Computed values

According to r2SCAN meta-GGA, ScTaCo<sub>4</sub> (F-43m) has a colour parameter L* of 82, a CIELAB a* (+ red, − green) of 0.00, a CIELAB b* of 2 and a C* value in CIELAB color space of 2.
At the r2SCAN meta-GGA level, La2Co12Si7 (P-6) shows a net magnetization of 0.00 μB/atom.
According to r2SCAN meta-GGA, Sr<sub>8</sub>Pt<sub>2</sub>Au (C2/m) has a mean Bader atomic volume of strontium of 33.5 Å^3, a mean Bader atomic volume of platinum of 59.4 Å^3 and a mean Bader atomic volume of gold of 63.2 Å^3.
According to r2SCAN meta-GGA, Sr<sub>5</sub>Rh<sub>3</sub> (P6<sub>3</sub>/mcm) has an imaginary part of the interband dielectric function at 3 eV of 11 and an imaginary part of the interband dielectric function at 5 eV of 3.0.